DFT (r2SCAN) predicts that YGeS in P4/nmm, no. 129 has a cell volume per atom of 20.9 Å³/atom. PET-OMAD-S (machine-learned potential) predicts that Al₃IrPtRh in P4mm, no. 99 has a cell volume per atom of 13.6 Å³/atom.